Formula; Space group; Case; Functional; Remark; Result
(2×2)-O/Ru(0001) (0.25 ML, hcp hollow); -; Cl atom (bonded to 3 Ru of the surface) of the adsorbed product of the step HfCl4 → HfCl3* + Cl*, adsorption density 0.99 nm⁻²; RPBE ΔSCF on r2SCAN+rVV10 geometries; "its lab check passed, but had no case like this; the product may have lower forms"; Cl 2p3/2 core-level binding energy relative to E_F (calibrated against one experimental peak) 198.56 eV
pair of neutral Ca and Ir atoms in vacuum; -; lowest electronic state found, relative to the separated-atom limit; scalar-relativistic CCSD(T); "not checked against measurements; lacks spin-orbit coupling, which matters here"; "pair interaction energy at an interatomic distance of 1 Å 140.5 eV; pair interaction energy at an interatomic distance of 1.1 Å 86.83 eV; pair interaction energy at an interatomic distance of 1.2 Å 53.47 eV; pair interaction energy at an interatomic distance of 1.3 Å 32.28 eV; pair interaction energy at an interatomic distance of 1.4 Å 18.83 eV; pair interaction energy at an interatomic distance of 1.5 Å 10.43 eV"
α-quartz silica; -; copper interstitial defect, lowest-energy structure taken separately for each charge; DD-r2SCAN; not checked against measurements; "ε(+2/+1) − E_v 3.51 eV; pressure dependence of the (+2/+1) level above E_V, d(E_T − E_V)/dP 52 meV/GPa; pressure dependence of the (+2/+1) level depth below E_C, d(E_C − E_T)/dP 77 meV/GPa"
a bilayer of WSSe (Se-W-S from the bottom) on MoSSe (Se-Mo-S from the bottom) in AbA CaC stacking; -; sites lettered from the bottom, anions in capitals, strained to a common lattice; rev-vdW-DF2; not checked against measurements; "electrostatic potential jump from the vacuum below to the vacuum above -1267.5 mV; interlayer shear mode frequency in the rigid-layer approximation 19.4 1/cm; interlayer breathing frequency ω_LB in the rigid-layer model 30.8 1/cm"
bcc W symmetric tilt Σ9 (114)/[1-10] GB with Co solute; -; 1 solute atom per 0.85 nm²; DFT-r2SCAN; only its sign was checked against measurements; "solute-induced change in the work of separation per solute atom in the Rice-Wang model, solute staying where cleavage leaves it (negative = embrittling) -0.26 eV; solute-induced change in work of separation, without solute migration to a more stable surface site -0.05 J/m2"
thermal ALD of TiSi2 on Si-terminated C54 TiSi2(111) using TiI4 followed by SiH3CH3; -; doses: 10 Pa for 2 s then 100 Pa for 10 s, with 5 s purges; a mean-field microkinetic model on RPBE//rev-vdW-DF2 (worse than guessing on published processes); "this model missed its lab check; saturation is unsure, as dense layers rebuild the surface; no growth of TiSi2, with solid C favoured; that may be false, as this functional puts deposition too far uphill; not yet steady"; "net per-cycle Si growth at 100 °C 0.016 atoms/nm²; net per-cycle Ti growth at 100 °C 0.00 atoms/nm²"
amorphous In-Ga-Zn-O (In:Ga:Zn = 1:3:6); -; "Zn atom (neighbours O at 1.97, 2.08 and 2.09 Å; H at 1.56 Å; nearest metal Ga at 2.97 Å; 1.56 Å from the defect) at interstitial H (charge -1; as H on metal; nearest metals Zn at 1.6 Å, Ga at 2.4 Å, Zn at 2.8 Å, Zn at 2.9 Å and Zn at 3.0 Å)"; r2SCAN ΔSCF; "not checked against measurements; a learned potential made the glass; usually not the lowest form at this charge; without the cell's charged background, about 0.2 eV higher per unit of positive charge"; Zn 2p BE shift vs. mean Zn BE of the defect-free film 0.02 eV
gaseous Sc(SiH3)3; -; name: tris(silyl)scandium; ωB97X-D3(BJ); -; "center-to-ligand Sc-Si separation 2.697 Å; smallest Si–Sc–Si bond angle 119 °; maximum Si–Sc–Si valence angle 121 °"
gaseous AlH(SiMe3); -; name: hydrido(trimethylsilyl)aluminium; binary-encounter-Bethe (BEB) theory on Hartree-Fock orbitals with an ωB97M-V threshold; not checked against measurements; "electron collisional ionisation rate coefficient in a Maxwellian plasma with kT_e = 2 eV 1.4e-15 m³/s; electron collisional ionisation rate coefficient in a Maxwellian plasma with kT_e = 3 eV 6.9e-15 m³/s; electron collisional ionisation rate coefficient in a Maxwellian plasma with kT_e = 5 eV 3.2e-14 m³/s; electron collisional ionisation rate coefficient in a Maxwellian plasma with kT_e = 10 eV 1.4e-13 m³/s"
amorphous InGaZnO4; -; "Zn atom (bonded to 4 O; 3.60 Å from the defect) at an O vacancy holding one H (charge -1; as H on metal; the missing O was bonded to 1 In, 1 Ga and 1 Zn; nearest metals Ga at 1.8 Å, Zn at 2.1 Å, In at 2.6 Å, Zn at 2.7 Å and Zn at 3.3 Å)"; LAK on r2SCAN geometries; "such values missed their lab check; a learned potential made the glass; it may ionize in a larger cell; metals trap two of the electrons, and in HSE06 such forms are almost never as stable as charge +1; includes a lasting rearrangement of the glass"; ⁶⁷Zn quadrupole coupling C_Q (eQV_zz/h) 17.9 MHz
amorphous Ga-Zn oxide (Ga:Zn = 5:1); -; "Ga atom (neighbours O at 1.85, 1.87, 1.93 and 1.96 Å; nearest metal Ga at 2.85 Å; 2.28 Å from the defect) at an O vacancy holding one H (charge 0; as H on metal; the missing O was bonded to 3 Ga; nearest metals Ga at 1.7 Å, Ga at 2.2 Å, Ga at 2.3 Å, Zn at 3.2 Å and Ga at 3.5 Å)"; DFT-r2SCAN; "not checked against measurements; a learned potential made the glass; this method's Ga and In couplings were 30 to 70% too small in two measured radicals; the isotropic part lacks core polarization; this form is never the stable one in HSE06"; "⁶⁹Ga Fermi-contact hyperfine constant 295 MHz; ⁶⁹Ga principal HFCC (smallest in magnitude) 273 MHz; ⁶⁹Ga HFC tensor principal value of intermediate magnitude 274 MHz; largest-magnitude ⁶⁹Ga A-tensor principal component 337 MHz"
gas-phase reaction Hf(OMe)4(PMe3) → Hf(OMe)4 + PMe3; -; -; a collision-limit estimate on CCSD(T)//PBE0-D3(BJ); not checked against measurements; log10 of the upper limit to the high-pressure-limit rate constant (s⁻¹) at 200 °C 12.4
bare NiAl(110) surface; -; Se atom (bonded to 2 H, and to Ni of the surface) of intact adsorbed H2Se, adsorption density 1.08 nm⁻²; r2SCAN+rVV10; at best metastable, as a reacted form is lower; "d_Se-H 1.48 Å; adsorbate–surface Se–Ni bond length 2.41 Å; height relative to the topmost heavy atom of the surface before adsorption 2.4 Å"
SiH2CH2CHCH2 adsorbed on Si-terminated NiSi2(111); -; -; rev-vdW-DF2; -; "net atoms-in-molecules (AIM) charge of the adsorbate -0.99 e; ΔWF on adsorption, 1.15 nm² per adsorbate -0.32 eV; highest harmonic vibrational frequency of the adsorbate 2963 1/cm"
ferroelectric orthorhombic phase of ZrO2 with 6.25% Si on cation sites, the dopants filling neighbouring cation layers perpendicular to [010] one after another; -; at zero stress, Zr30Si2O64 supercell without domain walls, tensor axes: 1 long axis, 3 along P (P = 0 in fluorite); r2SCAN+rVV10; not checked against measurements; "second-order elastic constant C11 316 GPa; second-order elastic constant C22 372 GPa; second-order elastic constant C33 368 GPa; second-order elastic constant C23 134 GPa; second-order elastic constant C13 104 GPa; second-order elastic constant C12 132 GPa"
the gas-phase dissociative ionization e⁻ + InF3(NCMe) → InF2(NCMe)⁺ + F + 2 e⁻; -; NCMe: acetonitrile; ωB97M-V//ωB97X-D3(BJ); not checked against measurements; reaction threshold energy from thermochemistry at 0 K 11.89 eV
silicon carbide; No. 216; slip by 1/2[1-10] on (111), shuffle set, 2% biaxial tensile strain in the slip plane; LDA on r2SCAN geometries; not checked against measurements; γ_us (normal and lateral relaxation) 3542 mJ/m²
single interstitial Si atom in a-Ru70Ta30; -; relaxed from the largest voids, site-averaged; DFT-r2SCAN; "not checked against measurements; a learned potential made the glass; other atoms move most in some hops"; solution energy at the easiest hop's saddle against bulk Si -0.19 eV
trinickel silicide; No. 221; C trapped at a vacancy of Si, C with 4 Ni neighbors, incl. vacancy formation, μ_C from diamond, μ_Si from pure Si; RPBE on rescaled r2SCAN geometries; not checked against measurements; E_sol (no ZPE) 4.12 eV
splitting of surface-bound CH3CH into surface-bound CH2CH and one hydrogen adatom on the molybdenum/silicon-terminated (110) face of tetragonal MoSi2; -; -; r2SCAN+rVV10//rev-vdW-DF2; not checked against measurements; reaction energy for separately adsorbed reactants and products 0.26 eV
pair of neutral Co and In atoms in vacuum; -; energetically lowest electronic state obtained; scalar-relativistic r2SCAN; -; "energy of the second-lowest electron configuration found relative to the lowest at r = 1.5 Å 0.10 eV; energy of the second-lowest electron configuration found relative to the lowest at r = 1.6 Å 0.57 eV; energy of the second-lowest electron configuration found relative to the lowest at r = 1.8 Å 0.58 eV; energy of the second-lowest electron configuration found relative to the lowest at r = 2 Å 0.21 eV; energy of the second-lowest electron configuration found relative to the lowest at r = 2.2 Å 0.25 eV"
monoclinic hafnium oxide; No. 14; copper interstitial defect, net magnetization 0 μB (q = +1), 1 μB (q = 0); DD-r2SCAN; "one charge is never the lowest (negative U); from an extrapolated curve; such values missed their lab check"; "energy released on relaxing charge state 0 from the equilibrium geometry of charge state +1 to its own 1.08 eV; Huang–Rhys S of the final charge state 0 after a vertical transition at the geometry of charge state +1 31"
breaking of the Si-Ge bond in a cluster model of SiGe, SiH(SiH3)2-GeH3, on reaction with F⁻ in the aqueous phase; -; 3 additional explicit water molecules, 1 M etchant, associative mechanism; ωB97M-V/SMD//B3LYP-D4; "this method missed its lab check; no saddle was found, so a constrained structure stands in for it"; ΔG(isolated reactants → transition state 2) for cleavage of the Si–Ge bond at 25 °C 91.5 kJ mol⁻¹
CH2C(a) → CH2(a) + C(a), HfN(100), Hf/N termination; -; -; harmonic transition-state theory on optB88-vdW//rev-vdW-DF2; "the same calculation in rev-vdW-DF2 missed its lab check on barriers; the program warned about an electronic state; the barrier may be too low, as DFT didn't follow the whole path"; "log10(k_f/s⁻¹) at 200 °C -3.7; log10(k_f/s⁻¹) at 300 °C -0.8; log10(k_f/s⁻¹) at 400 °C 1.2; lg(k_rev/s⁻¹) at 300 °C, site-normalised, unit coverages 4.6"